Calculated properties

non-polar orthorhombic (Pbcn) Hf0.75Zr0.25O2 with uncompensated vacancies on 3.12% of the O sites (relaxed lattice parameters and positions (zero stress), one Hf$_{24}$Zr$_{8}$O$_{62}$ SQS, no configurational averaging) was studied in r²SCAN+rVV10 (remark: not checked against measurements), where its energy relative to the polar o-phase (Pca2_1) equals 104.5 meV per formula unit.